Formula; Case; Method; Mean nearest-neighbour (NN) spacing [Å]; Distance between the outermost atomic planes [Å]; Substituent–host nearest-neighbor distance in the film [Å]
rhodium(III) sulfide; thin film exposing the (0001) face, approx. thickness 8 Å, Ir instead of the outermost Rh; DFT-PBE; 2.281; 6.539; 2.197